First-principles data

MeOH adsorbed on TiN(111), with a full layer of O in the places of the next N, 1.08 intact molecules per nm² / RPBE (remark: the slab relaxes otherwise than in r2SCAN+rVV10; an idealized termination) / shortest O_ads–Ti_surf bond distance: 2.14 angstrom